DFT-r2SCAN predicts that the zirconium tantalum boride ZrTa2B6 (P6/mmm, No. 191) has a calculated energy band gap of 0.00 eV. r2SCAN+rVV10 gives AgAsSe2 (R-3, No. 148) a density of 5.93 g/cm^3, an energy relative to competing phases of -5 meV/atom and a cohesive energy (E_coh) of 3.05 eV per atom. r2SCAN+rVV10 predicts that the (100) surface of Sr4Bi3 intermetallic (I-43d, No. 220) (remark: perhaps lowered by a distortion) has a specific surface energy of 0.61 J/m^2. DFT-HSE06 gives Na4CoGa3O8 (R-3m) a calculated fundamental gap including spin–orbit effects of 4.31 eV. DFT-PBEsol predicts that the (331) surface of W2ReTc intermetallic (Fm-3m, No. 225) has a specific surface energy of 3.31 J/m^2. a learned potential, at 300 K with vibrations, on a structure that the potential relaxed and DFT didn't gives the barium strontium molybdenum oxide Ba2SrMoO6 (P2_1/c, No. 14) a vibrationally corrected equilibrium volume at 300 K (machine learning interatomic potential) of 15.63 Å³/atom. DFT-r2SCAN gives B2CN (Pmma, No. 51) a density of 3.15 g/cm^3, an energy relative to competing phases of 236 meV/atom, a cohesive energy (E_coh) of 6.69 eV per atom and a Fermi-level density of states of 0.07 per eV per atom. DFT-r2SCAN gives FeSi-type OsSi (P2_13, No. 198) a density of 13.46 g/cm^3, an energy relative to competing phases of -2 meV/atom and a cohesive energy (E_coh) of 6.77 eV per atom. In experiments on OsSi (P213), the density is 13.71 g/cm³ (FeSi type). r2SCANh predicts that La2Pt2O7 (Fd-3m) has a calculated energy band gap of 2.16 eV. HSE06+D3 predicts that the zinc gallium tin phosphide ZnGa2SnP4 (Pc, No. 7) has an atomic volume of 20.8 Å³/atom. r2SCAN+rVV10 gives PbSbTe (P3m1, No. 156) a density of 7.58 g/cm^3, an energy relative to competing phases of 63 meV/atom and a cohesive energy (E_coh) of 3.06 eV per atom. DFT-r2SCAN gives the (10-11) surface of calcium selenide CaSe (P6_3/mmc, No. 194) a specific surface energy of 0.73 J/m^2. Boltzmann equation in r2SCAN gives the zinc antimonide ZnSb2 (P4_12_12, No. 92) (temperature: 300) an average lattice thermal conductivity at 300 K from the Boltzmann transport equation with r2SCAN of 6.44 W/(m K), a lowest directional κ_L at 300 K (r2SCAN, phonon BTE) of 5.20 W/(m K), a κ_L anisotropy (max/min) at 300 K from the r²SCAN phonon BTE of 1.36, an average phonon broadening relative to mode frequency at 300 K from the BTE with the r2SCAN functional of 0.78 % and an off-diagonal fraction κ_OD/κ_L at 300 K (BTE, r2SCAN) of 1.51 %. r2SCAN+rVV10 predicts that the mercury tantalum selenide Hg2Ta3Se6 (P-3m1, No. 164) has a net spin moment of 0.00 Bohr magnetons per atom. phonons alone in PBEsol, with the spins held in order, at 300 K predicts that GdFeNi2 (R-3m) has an electron-phonon resistivity ρ_e-ph at T = 300 K of 49.34 uOhm cm and an electronic mean free path ℓ (300 K, phonon scattering only) of 7.7 nm. HSE06, of the electrons alone, at long wavelengths gives Ca2Mg2(CN2)N2 (P63/mmc) a birefringence δ of 0.219 and a refractive index (RI) of 2.025. Boltzmann equation in the hybrid HSE06 predicts that layered perovskite La2Ti2O7 (P2_1, No. 4) (temperature: 300) has an orientationally averaged κ_ph at T = 300 K from the BTE with HSE06 force constants of 1.80 W/(m K), a min. principal κ_L (300 K, BTE, HSE06) of 1.09 W/(m K), a ratio of κ_L along the most conductive direction to that along the least conductive at 300 K (Boltzmann transport, HSE06) of 2.13, a HSE06-BTE average phonon linewidth normalized by frequency at 300 K of 3.65 % and a wave-like tunneling fraction of κ_L at 300 K from the Boltzmann transport equation with HSE06 of 47.55 %. DFT-r2SCAN gives the zirconium niobium nitride Zr7NbN8 (Fm-3m, No. 225) a net spin moment of 0.00 Bohr magnetons per atom. DFT-r2SCAN predicts that the (100) surface of ScRh3Ga2 intermetallic (Cmmm, No. 65) has a specific surface energy of 1.80 J/m^2. Boltzmann equation in PET-MAD, on a structure that the potential relaxed and DFT didn't predicts that the lithium tantalum telluride Li3TaTe4 (P-43m, No. 215) (temperature: 300) has a mean relative phonon linewidth at 300 K (BTE, machine-learning potential) of 12.07 %. DFT-r2SCAN predicts that ThAsH (P-6m2) (temperature: 300) has a lattice thermal conductivity along the most conductive direction at 300 K (BTE, r2SCAN) of 26.17 W/(m K), an isotropic average of the lattice thermal conductivity tensor at 300 K without isotopic disorder (phonon Boltzmann equation, r2SCAN meta-GGA) of 24.71 W/(m K), a r2SCAN BTE 4ph share of heat-carrying phonon scattering at T = 300 K of 7.1 %, a phonon MFP at 50% of cumulative κ_L at 300 K from the Boltzmann transport equation with r2SCAN of 94.4 nm, a lattice thermal conductivity along the a axis at 300 K from the Boltzmann transport equation with r2SCAN of 26.17 W/(m K) and a phonon thermal conductivity along b at 300 K from r²SCAN Boltzmann transport calculations of 26.17 W/(m K). r2SCAN+U gives the radium uranium oxide Ra2U2O7 (Fd-3m, No. 227) a bulk modulus of 119 GPa. DFT-r2SCAN predicts that the palladium sulfide PdS (P4_2/mmc, No. 131) has an energy relative to competing phases of 8 meV/atom and a Fermi-level density of states of 0.06 per eV per atom. Meep, on r2SCAN predicts that ordered Ta0.25Nb0.75N (P-6m2, No. 187) has a wire grid polarizer contrast ratio at 365 nm of 45.3 dB and a wire-grid transmission for the passed polarisation at 365 nm of 59 %.